{"compound": "Ga3In2Na5O10", "space_group": "#2", "system": "hydrogen interstitial defect", "method": "the study of a defect in HSE06 (with r²SCAN+rVV10's lattice and size correction)", "defect acceptor charge transition level (CTL) relative to E_V from the HSE06 hybrid functional [eV]": 4.14, "ionisation energy of the defect's deepest level with respect to the nearer band edge (HSE06) [eV]": 0.15, "interstitial H donor level below the CBM (HSE06) [eV]": 0.15, "E_f(H_i⁺, E_F = E_VBM) from HSE06 referenced to H2(g) [eV]": -1.42}